Q: What does r2SCAN ΔSCF give for a Ga atom (neighbours O at 1.85, 1.85, 1.86 and 1.93 Å; nearest metal Ga at 3.02 Å; 2.45 Å from the defect) at interstitial H (charge +1; as a hydroxyl; nearest metals Ga at 2.5 Å, Zn at 2.7 Å, In at 2.9 Å, Ga at 3.0 Å and In at 3.0 Å) in low-density amorphous structure of InGaZnO4 at 5.24 grams per cubic centimetre (remark: not checked against measurements; a learned potential made the glass; without the cell's charged background, about 0.2 eV higher per unit of positive charge)?
A: The core-level Ga 2p binding-energy shift (relative to its element's mean in the defect-free film) is 0.57 eV.